{"compound": "rhombohedral B₃P₅W", "space_group": "R3m, #160", "method": "r²SCAN", "shear modulus [GPa]": 143.3, "Young modulus [GPa]": 333}
{"compound": "tetragonal HgS₄SnTl₂", "space_group": "I4̄2m, #121", "method": "r2SCAN+rVV10", "shear modulus [GPa]": 14, "Young modulus [GPa]": 37}
{"compound": "tetragonal AgAuCl₆Cs₂", "space_group": "I4/mmm, #139", "method": "r²SCAN", "shear modulus [GPa]": 10, "Young modulus [GPa]": 24}
{"compound": "hexagonal AsRhYb", "space_group": "P6̄2m, #189", "method": "r²SCAN", "shear modulus [GPa]": 61, "Young modulus [GPa]": 156}
{"compound": "tetragonal As₂HfLu", "space_group": "P4̄m2, #115", "system": "no spin", "method": "r²SCAN", "shear modulus [GPa]": 12, "Young modulus [GPa]": 34}
{"compound": "rock-salt CW", "observed": "CW (P-6m2): Young's modulus 700 GPa (approximate); CW (hexagonal, P-6m2): shear modulus 282 GPa", "method": "r²SCAN", "shear modulus [GPa]": 170, "Young modulus [GPa]": 445}
{"compound": "Zr2BeN", "space_group": "Cmcm", "method": "r²SCAN", "shear modulus [GPa]": 99.3, "Young modulus [GPa]": 248}
{"compound": "hexagonal B₂CeHfNi₈", "space_group": "P6/mmm, #191", "method": "r²SCAN", "shear modulus [GPa]": 83, "Young modulus [GPa]": 218}
{"compound": "CsCl-type CoHf", "system": "no spin", "method": "r²SCAN", "shear modulus [GPa]": 50.5, "Young modulus [GPa]": 138}
{"compound": "cubic HfRu₂Ta", "space_group": "Fm3̄m, #225", "system": "no spin", "method": "GGA-PBE", "shear modulus [GPa]": 57, "Young modulus [GPa]": 157}
{"compound": "orthorhombic GeHfRh", "space_group": "Pnma, #62", "method": "r²SCAN", "shear modulus [GPa]": 87, "Young modulus [GPa]": 226}
{"compound": "RbAlO2", "space_group": "Fd-3m", "method": "r²SCAN", "shear modulus [GPa]": 47, "Young modulus [GPa]": 122}
{"compound": "tetragonal EuNi₄P₄Sr", "space_group": "P4/mmm, #123", "method": "r²SCAN", "shear modulus [GPa]": 52, "Young modulus [GPa]": 131}
{"compound": "trigonal Au₇Rb₂", "space_group": "P3̄m1, #164", "method": "r²SCAN", "shear modulus [GPa]": 20, "Young modulus [GPa]": 55}
{"compound": "gamma-MoNi₃", "method": "r²SCAN", "shear modulus [GPa]": 98, "Young modulus [GPa]": 260}
{"compound": "orthorhombic AgLuSrTe₃", "space_group": "Cmcm, #63", "method": "r2SCAN+rVV10", "shear modulus [GPa]": 17, "Young modulus [GPa]": 46}